Computed values

r2SCAN predicts that Co2FeAl (space group P4/mmm) has an avg. Bader vol. (Co) of 14.7 Å^3, an avg. Bader vol. (Fe) of 10.9 Å^3 and an avg. Bader vol. (Al) of 5.2 Å^3. r2SCAN predicts that TiNi6Sn (space group P4/mmm) has a real part ε1 of the complex permittivity for 633 nm light of -9.0 and an absorptive part ε2 of the complex permittivity for 633 nm light of 28. r2SCAN predicts that Ir-193 Mossbauer data on LaRh4Ir2 (space group I4/mmm) has a chemical isomer shift of Ir relative to iridium metal of 0.93 mm/s. r²SCAN+rVV10 gives CsLiZrBr6 (space group P-31c) an energy separation between the two highest valence bands of 0.00 eV. r2SCAN gives Li3Rh2Zn (space group Fddd) a wavelength of the dip in R(λ) of 690 nm and a reflectivity at the dip wavelength of 55 %. r2SCAN predicts that PbLuF5 (space group C2/c) has a per-atom electron population of the occupied Lu(4f) states of 14, a Lu 4f-band center vs. VBM (occupied states) of -0.84 eV, a per-atom electron population of the occupied F(2p) states of 5.6 and a F 2p-band center vs. VBM (occupied states) of -2.46 eV. r²SCAN+rVV10 gives (NH4)2SeBr6 (space group Fm-3m) an E above hull of 0.0 meV/atom, a cohesive energy of 2.83 eV per atom and a theoretical density of 3.51 g/cm³. Measurements on it find a density of 3.326 g/cm³ (298 K). r2SCAN gives Sc2CoRh (space group Fm-3m) an unscreened free-electron (Drude) plasma energy of 3.92 eV, a lowest plasmon frequency of 11.60 eV, a plasmonic quality factor −ε1/ε2 at 633 nm of 0.11, a fraction of incident sunlight absorbed by an opaque specimen of 46 %, a light transmittance τv of a 10 nm layer of 29 % and a mean interband ε″ (800–2500 nm) of 28. r2SCAN gives Ba8SrCa2 (space group C2/m) (remark: metallic, and in good metals electrons carry most of the heat) a Pugh's ratio B/G of 1.82, a longitudinal wave speed cL of 2.33 km/s, a transverse acoustic velocity of 1.31 km/s, an average sound velocity of 1.46 km/s, a Debye temp. of 110 K and a minimum phonon thermal conductivity of 0.18 W/m-K. r²SCAN+U predicts that SrFeIrO5 (space group P-1) has a single-crystal elastic constant C24 of 24.9 GPa, a single-crystal elastic constant C25 of 19.2 GPa, a single-crystal elastic constant C26 of -16.9 GPa, a single-crystal elastic constant C34 of -25.9 GPa, a single-crystal elastic constant C35 of 6.9 GPa and a single-crystal elastic constant C36 of -15.2 GPa. r²SCAN with spin–orbit coupling predicts that Ag2PbSiS4 (space group I222) has a spin-splitting energy ΔE (VB) of 0.00 meV, an α (VB spin splitting) of 0.08 eV Å and a conduction-band spin splitting of 440 meV. r²SCAN+rVV10 predicts that BiTaS4 (space group C2/m) has an E_f of -0.75 eV per atom. r2SCAN predicts that Sr2Pd4CuSn3 (space group P-4m2) has a small-sphere absorption in water over the 400–700 nm range of 33 μm²/μm³ and a small-sphere absorption in water over the 700–1350 nm range of 5.4 μm²/μm³. r2SCAN predicts that Zr3Pd12Al (space group P4/mmm) has a mean Bader charge on zirconium atoms of 1.81 e, a mean Bader charge on palladium atoms of -0.59 e and a mean Bader charge on aluminum atoms of 1.60 e. r2SCAN predicts that Y3Ag2Zn (space group P4/mmm) has a width of the energy range where the principal components of Re ε differ in sign of 0.00 eV and a mean interband ε″ (800–2500 nm) of 35. r²SCAN+U predicts that BaSr2CrF8 (space group P-1) has a per-atom electron population of the occupied Ba(5p) states of 5.9, a Ba 5p-band center vs. VBM (occupied states) of -11.53 eV, a per-atom electron population of the occupied Cr(3d) states of 4.3, a Cr 3d-band center vs. VBM (occupied states) of -1.03 eV, a per-atom electron population of the occupied F(2p) states of 5.8 and a F 2p-band center vs. VBM (occupied states) of -4.53 eV. r2SCAN predicts that La2RhZn3 (space group Pmm2) has a per-atom electron population of the occupied Zn(3d) states of 9.9 and an occupied Zn 3d band centre relative to EF of -7.34 eV. r2SCAN gives Hf3Ag5 (space group P4/mmm) an interband part of Im ε(ω) at a photon energy of 3 eV of 8.5 and an interband part of Im ε(ω) at a photon energy of 5 eV of 5.1. r²SCAN+U shifted to the HSE06 gap gives Li4Nb3V3Sb2O16 (space group Cm) an index of refraction at 589 nm along a principal axis tilted 44° from a of 2.16, a n (λ = 589 nm, E at 43° to c) of 2.28 and a nb(589 nm) of 2.78. r2SCAN gives FrTlCuF6 (space group Imma) an atomic volume of 17.9 Å^3/atom. r²SCAN+U predicts that Rb2UI2Cl4 (space group I4/mmm) has a site-projected magnetic moment of U of 1.86 Bohr magnetons. r2SCAN predicts that LaMgRh (space group Pnma) has an unscreened free-electron (Drude) plasma energy of 3.38 eV, a smallest principal Drude plasma energy ħω_p of 2.91 eV, a lowest plasmon frequency of 11.63 eV, a fraction of incident sunlight absorbed by an opaque specimen of 42 %, a light transmittance τv of a 10 nm layer of 21 % and a width of the energy range where the principal components of Re ε differ in sign of 0.00 eV. r2SCAN gives NiRh3Pt12 (space group P4/mmm) a logarithmic volume derivative of the magnetic moment of 6.64 and a bulk modulus (K) of 250 GPa. r²SCAN+rVV10 gives La6PtTe5 (space group C2/m) a per-atom electron population of the occupied La(5d) states of 2.2, an occupied La 5d band centre relative to EF of -2.68 eV, a per-atom electron population of the occupied La(4f) states of 0.2, an occupied La 4f band centre relative to EF of -2.42 eV, a per-atom electron population of the occupied Pt(5d) states of 8.8 and an occupied Pt 5d band centre relative to EF of -3.53 eV. r2SCAN gives Sc5Au3 (space group P6_3/mcm) a mean Bader charge on scandium atoms of 1.40 e and a mean Bader charge on gold atoms of -2.32 e. r²SCAN+U gives Na4NiPd3O8 (space group C2/m) an E_f of -1.20 eV per atom. r2SCAN gives Ca2CoPt3Si4 (space group P-4m2) a mean Bader charge on calcium atoms of 1.42 e, a mean Bader charge on cobalt atoms of -0.17 e, a mean Bader charge on platinum atoms of -1.97 e and a mean Bader charge on silicon atoms of 0.81 e. r²SCAN+rVV10 gives Ba5GeBi2 (space group Pnma) a hole mass along the b-axis of 0.90 mₑ, an a-axis hole effective mass of 1.0 mₑ and a m*h,∥c of 2.9 mₑ. r²SCAN+rVV10 gives BeSnSb2 (space group I-42d) an in-plane (ab) electron effective mass of 0.21 mₑ and a me* along c of 0.78 mₑ. r²SCAN+rVV10 shifted to the HSE06 gap gives Zr3Sn2S8 (space group C2/m) an index of refraction at 589 nm along a principal axis tilted 6° from a of 3.95, a refractive index at 589 nm approximately along c* of 3.68 and a nb(589 nm) of 3.74. r2SCAN predicts that ErNi4P2 (space group P4_2/mnm) has a small-sphere absorption in water over the 400–700 nm range of 21 μm²/μm³ and a small-sphere absorption in water over the 700–1350 nm range of 6.3 μm²/μm³. r²SCAN+U predicts that Sr2MnWO6 (space group C2/m) has a single-crystal elastic constant C44 of 34.2 GPa, a single-crystal elastic constant C55 of 65.2 GPa, a single-crystal elastic constant C66 of 39.0 GPa, a single-crystal elastic constant C15 of -10.7 GPa, a single-crystal elastic constant C25 of -1.1 GPa and a single-crystal elastic constant C35 of -13.2 GPa.